Simulation summary

r2SCAN+U run on Li6Cr2O7 [P-1] finished: electron mass (at 7° from c) = 4.4 m_e, electron mass (at 6° from a) = 43 m_e
DFT-r2SCAN run on Nd3NiGaS7 [P63] finished: electron mass (in the ab plane) = 6.1 m_e, electron mass (along c) = 3.8 m_e